Simulation summary

Tl$_3$TaTe$_4$ [No. 217]
functional: WC
theoretical smallest valence-to-conduction band gap at the same k-point: 1.257 eV

PSeCl [No. 160]
functional: DFT (LDA)
theoretical smallest valence-to-conduction band gap at the same k-point: 0.896 eV